First-principles data

* CsKRbAu3As2 in R-3m, 2 + 2 superlattice: r²SCAN heat of formation -0.61 eV atom⁻¹
* rhombohedral ScCsTe2 in R-3m: GGA-PBEsol atomic volume 34.5 Å³/atom
* orthorhombic Ir7Ni2CoFe2 in Cmmm, superlattice with a 1 + 1 repeat: GGA-PBEsol DOS near EF (about ±0.4 eV) 1.163 states/eV per atom, spin polarization ratio near the Fermi energy 3.24 %, largest local spin magnetic moment μ_spin 2.379 μ_B
* trigonal BiZn2CdSb in P3m1, superlattice with a 3 + 3 repeat: SevenNet-0 (machine-learned potential) atomic volume 25.9 Å³/atom
* orthorhombic Sn2In2Ir in Aea2, superlattice with a 1 + 1 repeat: PET-MAD-S 1.6 (machine-learned potential) K0 78 GPa
* monoclinic ordered Cu2GeTe0.5S0.5Se2 in Cm, superlattice with a 1 + 1 repeat: r²SCAN (remark: doubtful: the gap is so narrow that the bands may be inverted) average electron effective mass 0.16 mₑ
* orthorhombic CdScCsS3 in Cmcm: AM05 average electron effective mass 1.46 mₑ
* ZrNbGa in P4/nmm: PET-MAD-S 1.6 (machine-learned potential) second-order elastic constant C11 137.4 GPa, second-order elastic constant C12 155.1 GPa, second-order elastic constant C13 72.43 GPa, second-order elastic constant C33 239.6 GPa, second-order elastic constant C44 57.11 GPa